| Formula | System | Functional | μ$_{after}$ − μ$_{before}$ for the surface in this step (per cell, outward component, without any gaseous product) [e Å] |
|---|---|---|---|
| α-cristobalite SiO$_2$(101) surface with 4.9 single silanol groups/nm² | reaction O-Zr(C5H5)(NMe2)(OH)* + H2O → O-Zr(C5H5)(OH)2* + HNMe2 (co-reactant's ligand exchange; following O-H* + ZrCp(NMe2)3 → O-Zr(C5H5)(NMe2)2* + HNMe2 and then O-Zr(C5H5)(NMe2)2* + H2O → O-Zr(C5H5)(NMe2)(OH)* + HNMe2; the grafted Zr is bonded to one O of the surface), cell area 1.63 nm² | r²SCAN+rVV10 | -0.10 |